Computed values

According to harmonic transition-state theory on optB88-vdW//rev-vdW-DF2, SiH₄(ads) → SiH₃(ads) + H(ads) on MoSi₂(112) (tetragonal, Si termination, F precoverage 16.9 nm⁻²) (1.24 nm² cell) (remark: the same calculation in rev-vdW-DF2 missed its lab check on clean surfaces' barriers; the layer has a lower arrangement that the search missed; the surface itself rearranges; the layer rearranges into a higher form than its reference, and a lower one may exist; may include a further rebuilding of the surface) has a log10 γ (reaction probability per gas-phase collision with the surface, no blocking by the layer, 300 °C) of -15.4. According to DD-r2SCAN, a fluorine-on-oxygen substitution in theta-aluminum oxide (on the O site with 3 Al neighbours at a mean 1.79 Å, net spin 1 μB at charge 0 and 0 μB at charge -1, in a metastable form at charge -1) (remark: one charge is never the lowest (negative U); such barriers missed their lab check, and real ones can be far lower) has a classical electron-capture energy barrier from the crossing of the configuration-coordinate curves, initial charge 0 of 0.03 eV and a Marcus activation energy for electron capture by the defect in charge state 0 of 0.03 eV. At the ωB97X-D3(BJ) level, the reactant complex of the gas-phase reaction Mo(MeCp)(CO)2(NO) + SiH(OSiH3)3 → MoH(CO)2(NO) + Si(OSiH3)3(cyclo[C(CH3)CHCHCHCH]) (singlet; second reactant: a molecular model of a hydride; surface modeled: silica) shows a silicon–carbon distance for the bond that the reaction forms of 4.51 angstrom and a Si-C MBO (bond formed on reaction) of 0.00. At the RPBE//r2SCAN+rVV10 level, the reaction O-H* + MoCl5 → O-MoCl4* + HCl (first ligand exchange) on hydroxylated monoclinic HfO₂(1̄11) with 2.3 terminal and 2.3 bridging OH/nm² (1.31 nm² cell) (remark: r2SCAN+rVV10 missed its lab check on barriers; a higher saddle may lie on the way; a lower path may exist; other bonds change too) shows a surface reaction barrier from the adsorbed reactant, E_act of 1.25 eV. According to optB88-vdW on rev-vdW-DF2 geometries, an ordered monolayer of the thiol C6HF5S (R-SH → RS* + H*, R = pentafluorophenyl, H* on a surface anion) on bare (101) surface of anatase TiO₂ (2.07 molecules per nm², 2 per cell) (remark: this kind of calculation missed its lab check; such changes were mostly too negative) has a surface-dipole contribution to the work function change on coating (vacuum-level step, no band bending) of 0.39 eV. According to r2SCAN+rVV10 + harmonic transition-state theory on rescaled r2SCAN geometries and vibrations, Heᵢ migration in tungsten mononitride (WN) (Pm3̄m, No. 221) (remark: not checked against measurements; one saddle of the network is mostly a move of host atoms, with an assumed prefactor; a lower path may have been missed) has a log10 of the diffusion coefficient in m²/s at 100 °C of -77.7, a log10 of the diffusion coefficient in m²/s at 400 °C of -45.6, a log10 of the diffusion coefficient in m²/s at 800 °C of -30.6, a diffusion activation energy Q (from the slope of the Arrhenius plot at 400 °C) of 5.35 eV and a common logarithm of the diffusion frequency factor D₀ in m²/s at 400 °C of -5.5. According to rev-vdW-DF2, the reaction Co(CH2CHCH2)* + H* → Co* + CH3CHCH2* on Co/Si-terminated CoSi2(110) (remark: this method missed its lab check; the saddle is only one stage's, and another may be higher; DFT didn't follow the whole path) has a transition-state energy relative to the separately adsorbed reactants of 0.56 eV. At the PBE0-D3(BJ)//ωB97X-D3(BJ) level, gaseous TiCl4(AsH3) (name: (arsine)tetrachlorotitanium) (remark: not checked against measurements) shows an EA (adiabatic, anion made up of loosely associated fragments) of 2.88 eV and a vertical detachment energy of the anion (weakly bound fragments) of 3.36 eV. At the HSE06 on r2SCAN geometries level, an O atom (bonded to 1 In and 2 Ga at 1.83 to 2.13 Å) (the lower in coupling of 2 such) in amorphous phase of In-Ga-Zn-O with 2:3:1 cation stoichiometry (defect-free, quenched sample 7) (remark: such values missed their lab check; a learned potential made the glass) shows a NQCC C_Q for ¹⁷O of 4.77 MHz. According to HSE06 on r2SCAN geometries, the recoil ejection of SiHCl2 from the surface of Si(110), with one H on each top Si atom, then modified (added HCl: 3.2 per nm²) (kick along the outward normal to the group SiHCl2 as a whole, which has 1 Si-Si bond to the surface and whose Si lies 1.43 Å below the highest atom, 1.25 nm² cell at 0 K) (remark: the same calculation in r2SCAN missed its lab check on differences between elements' cohesive energies) has a neutral SiHCl₂ removal energy at frozen geometry of 2.80 eV. At the r2SCAN molecular dynamics level, the recoil ejection of F from the surface of initially clean Mo(100) with 10.1 F atoms added per nm² (kick along the outward normal to the F atom, which has 2 F-Mo bonds to the surface and is outermost, 0.79 nm² cell at 0 K, one trajectory after a recoil of 5.968 eV) shows a displacement of F along the outward surface normal after 7.12 fs of 0.54 angstrom, a displacement of F along the outward surface normal after 15.32 fs of 1.07 angstrom, a displacement of F along the outward surface normal after 23.57 fs of 1.51 angstrom, a displacement of F along the outward surface normal after 35.72 fs of 2.04 angstrom, a displacement of F along the outward surface normal after 50.2 fs of 2.57 angstrom and a displacement of F along the outward surface normal after 63.61 fs of 3.02 angstrom. According to RPBE//rev-vdW-DF2, Si₂Cl₆* ⟶ SiCl₂SiCl₃* + Cl* on a 15.8 nm⁻² Si-precovered, Si-terminated PtSi(011) surface (b < a < c) (1.58 nm² cell) (remark: the search may have missed a lower arrangement of the layer; DFT didn't follow the whole path; the reactant is unbound in this method, so this means little) has an ETS − EIS, with the adsorbed reactant as initial state of 0.81 eV. At the r2SCAN on HSE06 geometries level, a pair made of a fluorine-on-oxygen substitution and an oxygen vacancy defect in hexagonal germania (charge 0, spin 1/2, about C1 symmetry, nucleus: F with 1 Ge at 1.73 Å, part of the defect, 3.17 Å from the atom with the most spin) (remark: this charge is never the stable one; in a test radical the isotropic part was over 25% off the all-electron value) shows a ¹⁹F isotropic hyperfine interaction A_iso of 25.3 MHz and a ¹⁹F dipolar hyperfine coupling T (A∥ = A_iso + 2T) of 5.01 MHz. At the rev-vdW-DF2 level, the band of the W-O stretch of O bonded to Mo and three W (mixed with the Mo-O stretch of O bonded to Mo and three W; the 2nd highest in wavenumber of 3 such; 2 modes per cell) at the reacting site after the step MoO2Cl* → MoO2* + Cl* (earlier: MoO2Cl2 dissociates at its bond to Cl) on clean (110) surface of tungsten (1.1 nm² cell) (remark: other bonds also changed, which the equation doesn't show; the product may have lower forms) shows an average length of the stretching bonds of 2.148 angstrom. According to HISS, a pair made of a magnesium-on-gallium substitution and a gallium vacancy defect in β-gallium(III) oxide (on the Ga site with 4 O neighbours at a mean 1.84 Å and the Ga site with 4 O neighbours at a mean 1.84 Å, net spin 2 μB at charge +2 and 1 μB at charge +1) (remark: the same atoms are lower as another defect; the host also self-traps holes; such barriers missed their lab check, and real ones can be far lower) has a classical hole capture barrier at charge +1 from the configuration coordinate diagram of 0.01 eV and a Marcus-theory energy barrier to hole capture, initial charge +1 of 0.02 eV. At the r2SCAN meta-GGA level, an In atom (bonded to 6 O; to 5 O without the defect; 2.50 Å from the defect) at interstitial H (charge +1; as a hydroxyl; nearest metals In at 2.5 Å, In at 2.6 Å, In at 2.6 Å, In at 2.7 Å and Ga at 2.8 Å) in amorphous phase of In-Ga-Zn-O with 4:1:1 cation stoichiometry (remark: not checked against measurements; a learned potential made the glass; without the cell's charged background, about 0.2 eV higher per unit of positive charge; with the core hole its sign may differ) shows an initial-state indium 1s core-electron binding energy minus its mean value in the film without defects of 0.06 eV and an initial-state chemical shift of the In 1s XPS binding energy from the same atom's defect-free value of 0.16 eV. According to DFT-LDA, wz-AlN:Sr,Hf with 8.33% Sr and 8.33% Hf as percentages of all cation sites (stress-free, one quasi-random Al40Sr4Hf4N48 cell, lowest unconstrained path found for polarization reversal in 48 formula units) (remark: not checked against measurements) has a polarisation switching barrier of 78.4 meV per formula unit. At the HSE06 on r2SCAN geometries level, a Ga atom (bonded to 4 O at 1.81 to 1.89 Å) in amorphous Ga-Zn-O with Ga:Zn = 1:2 (defect-free, quenched sample 3) (remark: such values missed their lab check; a learned potential made the glass) shows a ⁷¹Ga NMR quadrupolar coupling parameter C_Q of -19.6 MHz. According to LAK on r2SCAN geometries, F-43m GaSb containing 2.7×10²⁰ cm⁻³ of Zn_Ga defects (1.56% of Ga sites) (periodic array of neutral dopants, at the undoped r2SCAN+rVV10 lattice, no spin-orbit coupling) (remark: the same calculation in HSE06 missed its lab check) has a computed bandgap shift upon doping, measured between the host-like band edges of -0.013 eV. According to DD-PBE0 on HSE06 geometries, Ge on Ga's site next to Mn on Ga's site in wurtzite GaN (P63mc) (charge +1, spin 2, about C1 symmetry, nucleus: Ga with 4 N at 1.94 to 1.97 Å, 3.18 Å from the atom with the most spin) (remark: the isotropic part lacks core polarization) has a ⁶⁹Ga isotropic hyperfine coupling of 18.1 MHz and an anisotropic part (A∥ − a_iso)/2 of the ⁶⁹Ga hyperfine interaction of 1.31 MHz. According to ωB97M-V/SMD//B3LYP-D4, the acetic acid attack in water that cleaves the Ta–O bond of a TaO(OH)₂-OTaO(OH)₂ cluster used to model Ta₂O₅ (3 further explicit waters, etchant at 1 mol/L, a path on which the metal first binds the new group) (remark: this method missed its lab check; the change with temperature is unreliable; the metal has fewer neighbors than in many solids, so may react far more easily than its film; the metal may hold too few waters; ωB97M-V's barriers on metals are below measured ones; forms with a further bridge, which can be much lower, were left out) has an overall free-energy barrier ΔG‡ (80 °C, largest climb from the reactants or any earlier minimum) of 54.4 kJ mol⁻¹ and a log10 of the pseudo-first-order Eyring rate constant per bond in s⁻¹ at 80 °C and 1 mol/L etchant of 4.8. At the PBEsol on r2SCAN geometries level, Ge on Mo's site in amorphous MoN (mean over sites) (remark: not checked against measurements; a learned potential made the glass) shows a substitutional formation energy referenced to bulk Ge and bulk Mo of 2.17 eV. According to PBE0-D3(BJ)/SMD//B3LYP-D4, aqueous acid attack by H₃O⁺ on cluster-modeled AlN (Al(OH)₂(H₂O)-NH₂) with hydrolytic Al-N bond rupture (3 further explicit waters, etchant at 1 mol/L, hydrolysis) (remark: this method missed its lab check; includes the metal's uptake of water; the metal may hold too few waters) has a Gibbs free energy of the reactant complex relative to the separated reactants at 25 °C of -7.6 kJ mol⁻¹, a ΔG(TS) relative to separated reactants (Al–N bond breaking, H transfer, 25 °C) of 29.5 kJ mol⁻¹ and a G(product complex) − G(separated reactants) at 25 °C of -30.9 kJ mol⁻¹. According to HSE06 hybrid DFT, an osmium-on-silicon substitution in β-silicon nitride (charge -1, spin 1/2, about Cs symmetry, nucleus: Si with 4 N at 1.68 to 1.76 Å, 2.97 Å from the atom with the most spin, mean of 2 alike) (remark: the isotropic part lacks core polarization) has a smallest-magnitude principal value of the ²⁹Si hyperfine tensor of -22.4 MHz, a ²⁹Si principal hyperfine coupling constant (intermediate in magnitude) of -23.1 MHz and a ²⁹Si HF tensor principal value Aii (largest in magnitude) of -26.5 MHz.